DFT results

reaction IrCl* → Ir* + Cl* on Al/Ir-terminated IrAl(110) precovered with 6.8 Al(CH3) per nm², lateral cell area: 1.02 nm²
functional: r2SCAN+rVV10//rev-vdW-DF2
remark: this method puts whole depositions too far uphill; the layer rearranges into a higher form than its reference, and a lower one may exist; an adsorbed state may be short-lived
reaction energy relative to isolated adsorbed species, without coadsorbate interactions: 2.02 eV